Calculations on an O atom (bonded to 1 Ga and 2 Zn; 2.93 Å from the defect) at an O vacancy (charge 0; the missing O was bonded to 2 Ga and 1 Zn; nearest metals In at 2.1 Å, Zn at 2.1 Å, Ga at 2.2 Å, Ga at 2.9 Å and In at 3.2 Å) in InGaZnO4 (amorphous) with HSE06 on r2SCAN geometries (remark: such values missed their lab check; a learned potential made the glass) yield a C_Q(¹⁷O) of 5.65 MHz.